{"compound": "tetragonal SiS₂", "system": "uniaxial [110] strain of +0.75%", "method": "DFT (PBEsol)", "strain energy per atom [meV/atom]": 0.095, "uniaxial stress σ (positive in tension) [GPa]": 0.192}
{"compound": "Y₂NiPtC", "space_group": "No. 123", "method": "DFT (PBEsol)", "frequency of the lowest Γ-point optical mode (negative values denote imaginary frequencies) [1/cm]": 19.56, "ρ_ab (phonon-limited, 300 K) [μΩ cm]": 36.74, "c-axis electron-phonon resistivity at 300 K [μΩ cm]": 16.71, "electron-phonon mass enhancement parameter λ": 0.419, "electronic MFP λ_e (T = 300 K) [nm]": 6.213}
{"compound": "MnPt3Ga2", "space_group": "P-3m1", "method": "HSE06 hybrid DFT", "remark": "not the ground state", "mean atomic volume [Å^3/atom]": 15}
{"compound": "ScNbO4", "space_group": "C2/m", "method": "DFT (PBEsol)", "low-frequency dielectric constant": 22}
{"compound": "AgAuCl₄", "space_group": "No. 15", "system": "ε_biax = -2% in the (001) plane", "method": "r²SCAN+D3(BJ)", "calculated band-gap energy [eV]": 0.7}
{"compound": "AlGa₂PAs₂", "space_group": "No. 119", "method": "HSE06 hybrid DFT", "mean atomic volume [Å^3/atom]": 22}
{"compound": "Sc2Se2Te", "space_group": "Immm", "system": "at 4 GPa", "method": "PBEsol on HSE06 bands+SOC", "isotropic average of the electron mobility at T = 300 K [cm2/V·s]": 87.64, "μ_p at 300 K (isotropic average) [cm2/V·s]": 307.6}
{"compound": "CsAu₂RhCl₆", "space_group": "No. 148", "method": "DFT (PBEsol)", "remark": "without LO-TO splitting", "maximum zone-center phonon frequency (no LO-TO splitting) [1/cm]": 329}